We ran HSE06 on C7 Mg6 Na2 O21 (space group P-62c) (remark: the crystal is unstable) and found that its CO2 release energy is 0.93 eV per molecule.